r²SCAN run on monoclinic ZrO2 (P21/c), Be on Zr's site, net spin 0 μB at charge 0 and 1 μB at charge -1, in a metastable form at charge -1 (remark: it has rearranged away from the named sites; the same atoms are lower as another defect; one charge is never the lowest (negative U); one vibration describes it poorly; from an extrapolated curve; such barriers missed their lab check, and real ones can be far lower) finished: ΔEb for electron capture, q = 0 (classical, from potential energy curves along the configuration coordinate) = 0.05 eV, Marcus electron-capture barrier, q = 0 = 0.01 eV
r²SCAN run on sapphire (Al2O3), vacancy on the O sublattice neighboring a Ge substitutional on Al, μ_tot(q = +3) = 0 μB, μ_tot(q = +2) = 1 μB, q = +3 in a metastable atomic configuration (remark: one charge is never the lowest (negative U); the pair isn't bound at some charges; such barriers missed their lab check, and real ones can be far lower) finished: classical hole capture barrier at charge +2 from the configuration coordinate diagram = 0.01 eV, Marcus-theory energy barrier to hole capture, initial charge +2 = 0.01 eV
r²SCAN run on monoclinic HfO2 (P21/c), Mg on Hf's site next to Ti on Hf's site, net spin 1 μB at charge -1 and 0 μB at charge -2 (remark: one charge is never the lowest (negative U); such barriers missed their lab check, and real ones can be far lower) finished: ΔEb for electron capture, q = -1 (classical, from potential energy curves along the configuration coordinate) = 1.80 eV
r²SCAN run on wurtzite AlN, Re substitutional on Al, μ_tot(q = 0) = 4 μB, μ_tot(q = -1) = 5 μB, q = 0 in a metastable atomic configuration (remark: such barriers missed their lab check, and real ones can be far lower) finished: ΔEb for electron capture, q = 0 (classical, from potential energy curves along the configuration coordinate) = 0.10 eV, Marcus electron-capture barrier, q = 0 = 0.07 eV, Marcus-theory energy barrier to hole capture, initial charge -1 = 1.84 eV
HISS run on ordered Hf0.5Zr0.5O2 (No. 7), Ag substitutional on Hf, net magnetization 1 μB (q = -2), 0 μB (q = -3) (remark: such barriers missed their lab check, and real ones can be far lower) finished: ΔEb for electron capture, q = -2 (classical, from potential energy curves along the configuration coordinate) = 0.78 eV, Marcus electron-capture barrier, q = -2 = 0.79 eV
HISS run on wurtzite GaN, Li substitutional on Ga neighboring a B substitutional on Ga, μ_tot(q = +1) = 1 μB, μ_tot(q = 0) = 0 μB, q = 0 in a metastable atomic configuration (remark: the same atoms are lower as another defect; from an extrapolated curve; such barriers missed their lab check, and real ones can be far lower) finished: classical hole capture barrier at charge 0 from the configuration coordinate diagram = 0.12 eV
HSE06 run on InGaZnO4 (P2/m), Hf on In's site next to interstitial F, with its cations ordered, on the In site with 6 O neighbours at a mean 2.19 Å, net spin 0 μB at charge +2 and 1 μB at charge +1 (remark: the same atoms are lower as another defect; from an extrapolated curve; such barriers missed their lab check, and real ones can be far lower) finished: ΔEb for electron capture, q = +2 (classical, from potential energy curves along the configuration coordinate) = 0.09 eV, Marcus electron-capture barrier, q = +2 = 0.00 eV, Marcus-theory energy barrier to hole capture, initial charge +1 = 0.64 eV
DD-r2SCAN run on rhombohedral LaAlO3, Co substitutional on Al, net magnetization 1 μB (q = +1), 0 μB (q = 0) (remark: a lower electronic state was found; such barriers missed their lab check, and real ones can be far lower) finished: classical hole capture barrier at charge 0 from the configuration coordinate diagram = 0.08 eV, Marcus-theory energy barrier to hole capture, initial charge 0 = 0.07 eV
DD-r2SCAN run on monoclinic Ga2O3, Sr substitutional on Ga, Ga site with O coordination number 6 and average bond distance 2.00 Å, supercell moment 2 μB for charge +1, 1 μB for charge 0, metastable atomic arrangement for charge 0 (remark: the same atoms are lower as another defect; the host also self-traps holes; from an extrapolated curve; such barriers missed their lab check, and real ones can be far lower) finished: classical hole capture barrier at charge 0 from the configuration coordinate diagram = 0.01 eV
HISS run on anatase (TiO2), Cr substitutional on Ti, net magnetization 2 μB (q = +2), 1 μB (q = +1) (remark: the same atoms are lower as another defect; the spin is unsure; the host also self-traps holes; such barriers missed their lab check, and real ones can be far lower) finished: classical hole capture barrier at charge +1 from the configuration coordinate diagram = 0.01 eV, Marcus-theory energy barrier to hole capture, initial charge +1 = 0.01 eV
HISS run on diamond cubic Si (No. 227), substitutional B neighboring substitutional Au, net magnetization 2 μB (q = 0), 3 μB (q = -1) (remark: the spin is unsure; the pair isn't bound at some charges; the carrier changes its orbital on the way; such barriers missed their lab check, and real ones can be far lower) finished: ΔEb for electron capture, q = 0 (classical, from potential energy curves along the configuration coordinate) = 1.01 eV, Marcus electron-capture barrier, q = 0 = 0.97 eV, Marcus-theory energy barrier to hole capture, initial charge -1 = 0.68 eV
HISS run on bixbyite Y2O3, Sb substitutional on Y, on Y bonded to 6 O at 2.28 Å on average, magnetization 0 μB per cell at charge -2 and 1 μB per cell at charge -3 (remark: it has rearranged away from the named sites; one charge is never the lowest (negative U); one vibration describes it poorly; such barriers missed their lab check, and real ones can be far lower) finished: ΔEb for electron capture, q = -2 (classical, from potential energy curves along the configuration coordinate) = 0.48 eV
HSE06 run on rutile SnO2 (P42/mnm), Tc on Sn's site, net spin 2 μB at charge +1 and 3 μB at charge 0 (remark: such barriers missed their lab check, and real ones can be far lower) finished: ΔEb for electron capture, q = +1 (classical, from potential energy curves along the configuration coordinate) = 0.06 eV, Marcus electron-capture barrier, q = +1 = 0.07 eV, classical hole capture barrier at charge 0 from the configuration coordinate diagram = 0.17 eV, Marcus-theory energy barrier to hole capture, initial charge 0 = 0.13 eV
HSE06 run on zinc-blende GaAs (F-43m), B on Ga's site next to a vacancy of As, net spin 1 μB at charge 0 and 0 μB at charge -1, in a metastable form at charge 0 (remark: the same atoms are lower as another defect; a lower electronic state was found; the pair isn't bound at some charges; one vibration describes it poorly; such barriers missed their lab check, and real ones can be far lower) finished: ΔEb for electron capture, q = 0 (classical, from potential energy curves along the configuration coordinate) = 0.01 eV, Marcus electron-capture barrier, q = 0 = 0.00 eV, classical hole capture barrier at charge -1 from the configuration coordinate diagram = 1.16 eV, Marcus-theory energy barrier to hole capture, initial charge -1 = 0.14 eV
DD-r2SCAN run on zincblende ZnS (No. 216), Ge substitutional on Zn, net magnetization 0 μB (q = +2), 1 μB (q = +1) (remark: from an extrapolated curve; such barriers missed their lab check, and real ones can be far lower) finished: ΔEb for electron capture, q = +2 (classical, from potential energy curves along the configuration coordinate) = 0.57 eV
DD-r2SCAN run on c-In2O3, As substitutional on O, net magnetization 1 μB (q = +4), 0 μB (q = +3) (remark: it has rearranged away from the named sites; one charge is never the lowest (negative U); from an extrapolated curve; such barriers missed their lab check, and real ones can be far lower) finished: ΔEb for electron capture, q = +4 (classical, from potential energy curves along the configuration coordinate) = 0.09 eV